DFT results

* tungsten disilicide [I4/mmm, no. 139]: r2SCAN (remark: not checked against measurements; may not be converged with the cell's size) Schottky defect formation energy per formula unit, non-interacting defects 6.03 eV, exchange antisite (A_B + B_A) formation energy, defects far apart 9.35 eV, E_f(V_Si + Si_i) at infinite separation 7.95 eV
* transition state of the gas-phase oxygen transfer IrCp + N2O → IrOCp + N2, triplet channel: ωB97X-D3(BJ) spin density summed over the first reactant's atoms 1.06